Computed values

1. Mo$_2$S$_2$SeTe, P$_\text{Se}$ in a sheet, site fraction 1/6: r2SCAN (remark: doubtful) CBM depth below vacuum 4.9 eV
2. SnGeSSe3 in P21/m, sheet, 2 layers: r2SCAN+D3(BJ) CBM depth below vacuum 5.6 eV
3. CdInPSe(11$\bar{2}$0) surface in R3m, no. 160, 6.3 Å thick film: vdW-DF CBM depth below vacuum 4.2 eV
4. α-ThCl$_4$(101) surface, 11.5 Å thick film: HISS+SOC CBM depth below vacuum 3.6 eV
5. GaAl4P2As3 in Imm2, (100) surface, 5.9 Å film: PBEsol CBM depth below vacuum 5.2 eV
6. hexagonal Gd$_2$O$_3$(11$\bar{2}$0) surface, 3.7 Å thick film: HSE06 CBM depth below vacuum 1.4 eV [experimental value: Gd2O3 (Ia-3): electron affinity 2.5 eV]
7. CsSrBr$_3$(11$\bar{2}$0) surface in R3c, no. 161, 4.2 Å thick film: r2SCAN CBM depth below vacuum 1.8 eV
8. Cd$_2$ZnS$_2$Te(11$\bar{2}$0) surface in P3m1, no. 156, 4.1 Å thick film: LDA CBM depth below vacuum 3.5 eV